At the derived from HSE06 and from the Bethe-Salpeter equation (on r2SCAN's bands) level, Ba2YPaO6 [R-3] shows a photon energy hν of the first singlet exciton (lowest direct HSE06 bandgap minus its binding energy) of 4.13 eV.

At the derived from HSE06 and from the Bethe-Salpeter equation (on r2SCAN's bands) level, RbNaSeO3 [P63mc] shows a photon energy hν of the first singlet exciton (lowest direct HSE06 bandgap minus its binding energy) of 4.00 eV.

According to derived from HSE06 and from the Bethe-Salpeter equation (on r2SCAN's bands), BN [P-6m2] has a photon energy hν of the first singlet exciton (lowest direct HSE06 bandgap minus its binding energy) of 4.97 eV.